DFT results

isolated S⁰–Ti⁰ atom pair, lowest-energy state found, with respect to the isolated atoms by scalar-relativistic r²SCAN (remark: not checked against measurements; r2SCAN's free Ti atom has a configuration that isn't the lowest in CCSD(T)) -> potential energy of interaction with the atoms 1.4 Å apart 9.303 eV, potential energy of interaction with the atoms 1.5 Å apart 3.824 eV, potential energy of interaction with the atoms 1.6 Å apart 0.100 eV, potential energy of interaction with the atoms 1.8 Å apart -3.876 eV
a shorted capacitor of polar (Pca21) HfO2 (001) between N-ended VN(111) electrodes, 8 cation planes thick, rock-salt VN strained to fit the film, abrupt single-domain model, polarization counted from cubic fluorite by LDA on r²SCAN+rVV10 geometries (remark: not checked against measurements; an electrode reconstructed) -> electric field across the film thickness (negative when opposing the polarisation) 8.2 MV/cm